Simulation summary

When AlH2I adsorbed on the Al-terminated (110) surface of γ-TiAl is calculated with rev-vdW-DF2 (remark: a bond is so stretched that an adsorbate may be little more than its pieces), the shortest adsorbate-to-substrate Al–Ti bond distance is 2.63 Å, the nearest-neighbor distance from adsorbate Al to surface Al is 2.77 Å, the shortest adsorbate-to-substrate H–Ti bond distance is 1.83 Å, the shortest adsorbate-to-substrate H–Al bond distance is 1.78 Å, the adsorbate Al–H bond length is 1.81 Å and the adsorbate Al–I bond length is 2.53 Å.